{"formula": "FePdPt2O6", "sg": "Cmmm, #65", "xc": "r2SCAN+U", "compression modulus [GPa]": 215}
{"formula": "MgGa3Al2", "sg": "Cmmm, #65", "xc": "DFT (r2SCAN)", "compression modulus [GPa]": 65}
{"formula": "RhPtCuIn", "sg": "F-43m, #216", "xc": "DFT (r2SCAN)", "compression modulus [GPa]": 189}
{"formula": "C26H40O2", "sg": "P-1, #2", "xc": "r2SCAN+rVV10", "compression modulus [GPa]": 14}
{"formula": "ScHf5N6", "sg": "C2/m, #12", "xc": "DFT (r2SCAN)", "compression modulus [GPa]": 271}
{"formula": "Ba3O2", "sg": "I4_1md, #109", "xc": "r2SCAN+rVV10", "compression modulus [GPa]": 20}
{"formula": "MgPd2F8", "sg": "C2/m, #12", "xc": "DFT (r2SCAN)", "compression modulus [GPa]": 62}
{"formula": "Cu2PdAsSe4", "sg": "I-4", "xc": "DFT (r2SCAN)", "compression modulus [GPa]": 69}
{"formula": "Tl2SeO4", "sg": "Pnma", "xc": "DFT (r2SCAN)", "compression modulus [GPa]": 24}
{"formula": "HfTa4Nb5", "sg": "P4/mmm, #123", "xc": "DFT (r2SCAN)", "compression modulus [GPa]": 173}
{"formula": "Rh3Zn2Si", "sg": "Cmmm, #65", "xc": "DFT (r2SCAN)", "compression modulus [GPa]": 215}
{"formula": "Pt3Sn2Bi", "sg": "Cmcm", "xc": "DFT (r2SCAN)", "compression modulus [GPa]": 133}